First-principles data

formula, symmetry, system, method, result
NdRh2Si2, I4/mmm, "(100) surface, 4.0 Å film", PBEsol, average nearest-neighbor distance ⟨dNN⟩ 2.450 Å; separation of the film's two opposite outermost atomic planes 2.180 Å; minimum interatomic distance 2.323 Å
Ta₂ZrC₃ (001) surface, Immm, 19.3-Å-thick slab, PBE, average nearest-neighbor distance ⟨dNN⟩ 2.232 Å; separation of the film's two opposite outermost atomic planes 17.80 Å; minimum interatomic distance 2.118 Å
ReMo₃S₅Te₃, Cm, "free-standing 2D crystal, 2-layer stack", PBE+D3(BJ), average nearest-neighbor distance ⟨dNN⟩ 2.471 Å; distance between the outermost atomic planes 10.07 Å; average interlayer spacing 6.410 Å
TiHfSi₄ (110) surface, F222, 6.3-Å-thick slab, PBEsol, average nearest-neighbor distance ⟨dNN⟩ 2.481 Å; separation of the film's two opposite outermost atomic planes 5.614 Å; minimum interatomic distance 2.414 Å
Mg₂SrN₂ (112̄0) surface, P3̄m1, 7.3-Å-thick slab, PBE, average nearest-neighbor distance ⟨dNN⟩ 2.185 Å; separation of the film's two opposite outermost atomic planes 5.530 Å; minimum interatomic distance 2.074 Å
CoAg, P-6m2, "(11-20) surface, 5.3 Å film", PBEsol, average nearest-neighbor distance ⟨dNN⟩ 2.403 Å; separation of the film's two opposite outermost atomic planes 4.265 Å; minimum interatomic distance 2.192 Å
cubic Ti₂C (001) surface, -, 4.3-Å-thick slab, PBE, average nearest-neighbor distance ⟨dNN⟩ 2.094 Å; separation of the film's two opposite outermost atomic planes 2.338 Å; minimum interatomic distance 2.084 Å
Nb3TiO8, Cmmm, "(010) surface, 3.5 Å film", PBE, average nearest-neighbor distance ⟨dNN⟩ 1.958 Å; separation of the film's two opposite outermost atomic planes 2.554 Å; minimum interatomic distance 1.952 Å
Ti₃CN₂ (001) surface, I4/mmm, 19.1-Å-thick slab, PBEsol, average nearest-neighbor distance ⟨dNN⟩ 2.088 Å; separation of the film's two opposite outermost atomic planes 17.08 Å; minimum interatomic distance 2.005 Å
HfC, -, "(110)-oriented film, approximately 14 Å thick, with Ta on the outermost Hf sites", LDA, average nearest-neighbor distance ⟨dNN⟩ 2.227 Å; distance between the outermost atomic planes 12.87 Å; nearest-neighbour distance from a substitution site to the rest of the slab 2.092 Å
PdPtSbSn (112̄0) surface, P3m1, 8.2-Å-thick slab, PBEsol, average nearest-neighbor distance ⟨dNN⟩ 2.650 Å; separation of the film's two opposite outermost atomic planes 6.437 Å; minimum interatomic distance 2.606 Å
GeSb2SeTe3, R3m, "sheet, 1 layer", rev-vdW-DF2, average nearest-neighbor distance ⟨dNN⟩ 2.925 Å; distance between the outermost atomic planes 10.87 Å; unit-cell parameter a 4.183 Å
6H-ZnS (101̄0) surface, P6₃mc, 4.4-Å-thick slab, PBEsol, average nearest-neighbor distance ⟨dNN⟩ 2.178 Å; separation of the film's two opposite outermost atomic planes 3.895 Å; minimum interatomic distance 2.069 Å
low cristobalite (SiO₂), -, "(100) surface plane, 5.1-Å-thick slab", PBE, average nearest-neighbor distance ⟨dNN⟩ 1.647 Å; separation of the film's two opposite outermost atomic planes 2.171 Å; minimum interatomic distance 1.634 Å
LiSiNO, Pca21, "(100) surface, 7.9 Å film", PBE, average nearest-neighbor distance ⟨dNN⟩ 1.696 Å; separation of the film's two opposite outermost atomic planes 6.277 Å; minimum interatomic distance 1.585 Å
InAl3As4, I4/mmm, "(100) surface, 13.4 Å film", PBEsol, average nearest-neighbor distance ⟨dNN⟩ 2.595 Å; separation of the film's two opposite outermost atomic planes 11.16 Å; minimum interatomic distance 2.523 Å